First-principles data

According to GLLB-SC, cubic sodium rhodium oxide NaRhO2 (space group Fd-3m) has a calculated offset of the lowest direct bandgap above the fundamental bandgap with the GLLB-SC functional of 0.09 eV.
According to GLLB-SC, tetragonal cesium potassium bismuth bromide Cs2KBiBr6 (space group I4/m) has a calculated offset of the lowest direct bandgap above the fundamental bandgap with the GLLB-SC functional of 0.00 eV.
According to GLLB-SC, tetragonal Ag2SiP2 (space group I-42d) has a calculated offset of the lowest direct bandgap above the fundamental bandgap with the GLLB-SC functional of 0.04 eV.
At the GLLB-SC level, triclinic calcium tantalum oxide Ca3Ta2O8 (space group P1) shows a calculated offset of the lowest direct bandgap above the fundamental bandgap with the GLLB-SC functional of 0.00 eV.
According to GLLB-SC, orthorhombic Zn2GaSbN4 (space group Pmn21) has a calculated offset of the lowest direct bandgap above the fundamental bandgap with the GLLB-SC functional of 0.00 eV.